Compound; Symmetry; Case; Theory; Remark; Result
Pd2Si; P-62m; N trapped at a vacancy of Pd, the lowest of the inequivalent Pd sites, N next to 2 Si; DFT (r2SCAN); -; "q_Bader(N) -1.80 e; N Bader volume 13.0 Å^3"
surface-hydroxylated (0001) α-Al2O3 (areal density of bridging OH = 15.3 nm⁻²); -; "surface O atom (bonded to H and 2 Al, and to S of the adsorbate; donating 2 H bonds to O; level with the adsorbate-free surface's top heavy atom) beside adsorbed atomic S, coverage = 0.73/nm2"; r2SCAN ΔSCF on r2SCAN+rVV10 geometries; its lab check passed, but had no case like this; "binding energy Eb of the oxygen 1s level with respect to the vacuum level of the surface without adsorbates (calibrated to one measured line) 537.40 eV; O 1s BE shift from the substrate signal 3.16 eV; initial-state term of ΔEB(O 1s) relative to the substrate line 2.99 eV; O 1s core-level shift from the substrate line (final-state part only) 0.17 eV"
amorphous Si2N2O substrate exposing 1.7 NH2, 3.4 OH and 3.4 NH sites per square nanometer; -; reaction N-H* + PCl3 → N-PCl2* + HCl, simulation cell cross-section 1.18 nm²; HSE06-D3(BJ)//r2SCAN+rVV10; "not checked against measurements; its edge-sharing tetrahedra may be unusually reactive; one patch of a glass that a learned potential made; the adsorbed by-product has given its proton to another atom; the slab has a lower form"; "reaction energy before product desorption, relative to the separated reactants -1.08 eV; by-product desorption energy 0.74 eV"
elemental ruthenium; P63/mmc, #194; A-B-A-B sequence of close-packed steps on the (0001)-oriented surface, unreconstructed monatomic steps, vicinal (01-14) surface, terrace width 4.7 Å, averaged over the two alternating steps; LDA on rescaled PBEsol geometries; such dipoles came out smaller than the few measured ones; step dipole per period along the edge (positive values lower the work function) 0.182 D
gaseous WCp(NO)⁻; -; quartet, anion of: (cyclopentadienyl)(nitrosyl)tungsten; ωB97X-D3(BJ); -; energy of zero-point vibrations 2.462 eV
non-polar orthorhombic (Pbcn) HfO2 with Y on 6.25% of the cation sites and Nb on 6.25% of the cation sites; -; stress-free, one quasi-random Hf28Y2Nb2O64 cell; HSE06 on r2SCAN+rVV10 geometries; not checked against measurements; "highest occupied state relative to that of the ferroelectric Pca2_1 phase (anion alignment) -0.36 eV; CBO with respect to the polar Pca21 phase, aligned at the anions 0.15 eV"
amorphous InGaZnO4 (cooled at 270 K/ps); -; In atom (bonded to 6 O at 2.11 to 2.45 Å), defect-free, quenched sample 8; HSE06 on r2SCAN geometries; "such values missed their lab check, which had only other elements; a learned potential made the glass"; ¹¹⁵In NQCC (C_Q) -232 MHz
gas-phase reaction HfCpCl3 + B(OH)(OSiH3)2 → Hf(OB(OSiH3)2)CpCl2 + HCl; -; "second reactant: a molecular model of boron's hydroxyl; surface modeled: silica"; transition-state theory with Eckart tunneling on r2SCAN-D4//ωB97X-D3(BJ); not checked against measurements; "log10 k_HPL at 100 °C (k in cm³/molecule/s) -18.9; log10 k_HPL at 200 °C (k in cm³/molecule/s) -18.4; log10 k_HPL at 300 °C (k in cm³/molecule/s) -18.0; log10 k_HPL at 400 °C (k in cm³/molecule/s) -17.8"
the gas-phase dissociation BCl2(OEt) → BCl2 + OEt; -; -; PBE0-D3(BJ)//ωB97X-D3(BJ); "not checked against measurements; a structure keeps a stray imaginary mode"; BDE at 0 K 5.56 eV
gas-phase reaction TaF4(NH2) → TaF3(NH2) + F; -; -; a collision-limit estimate on CCSD(T)//PBE0-D3(BJ); not checked against measurements; "upper bound on log10(k∞/s⁻¹) at 200 °C -49.3; upper bound on log10(k∞/s⁻¹) at 300 °C -37.6; upper bound on log10(k∞/s⁻¹) at 400 °C -29.3"
La-doped wurtzite Ga0.75Sc0.25N with La on 2.08% of cation sites; -; fully relaxed, single Ga35Sc12LaN48 SQS; r2SCAN+rVV10; -; "cell volume normalised by the number of cation sites 24.32 Å^3; c/a 1.588; average internal structural parameter u 0.3838"
(-111)-oriented monoclinic HfO2 after surface hydroxylation (2.3 × 10¹⁴ terminal and 2.3 × 10¹⁴ bridging OH groups/cm²); -; "O atom (bonded to H and P; donating an H bond to O; O-P 1.56 Å) of intact adsorbed BuPO3H2, coverage = 0.76/nm2"; PBEsol ΔSCF on r2SCAN+rVV10 geometries; "not checked against measurements; at best metastable, as a reacted form is lower"; core-level O 1s binding-energy shift (relative to O bonded to H and P in gaseous BuPO3H2) -1.66 eV